DFT results

The (B_N–B_N) defect complex in h-boron nitride (P6_3/mmc) (at the measured lattice, charge 0, atom: B with 4 B at 1.53 to 1.75 Å, part of the defect) was studied in r2SCAN, where its ground-state partial charge on boron from Bader analysis equals -0.02 e and its Bader charge difference Δq of B (defective minus pristine crystal) equals -2.24 e.